cubic LaAgO$_{3}$ [Pm$\bar{3}$m, #221], in the unit cell of LaCuO$_{3}$ by MS-PBEl => electronic DOS in a window of about ±0.2 eV centered on the Fermi energy 0.143 states/eV per atom
orthorhombic Hf$_{3}$CdC [Cmcm, #63], in the unit cell of Hf$_{3}$AlC by r²SCAN => electronic DOS in a window of about ±0.2 eV centered on the Fermi energy 0.479 states/eV per atom
cubic VRu$_{3}$ [Pm$\bar{3}$m, #221] by PBEsol+SOC => formation energy per atom -0.07 eV per atom
orthorhombic Mo$_{2}$AlCo$_{5}$ [Amm2, #38] by r²SCAN (remark: doubtful) => magnetic moment per atom 0.09 Bohr magnetons per atom